Calculated properties

marcasite-type MnSb2 (Pnnm) was studied in r2SCAN, where its ΔEf equals -0.12 eV per atom.
The (02-1) surface of Mn4Al11 (P-1) was studied in r2SCAN, where its electron work function equals 4.19 eV.